SiH/Ir(100) was studied in optB88-vdW//rev-vdW-DF2 (remark: the same calculation in rev-vdW-DF2 missed its lab check), where its ΔE_form (ref. SiH₄(g) and H₂(g)) equals -2.81 eV.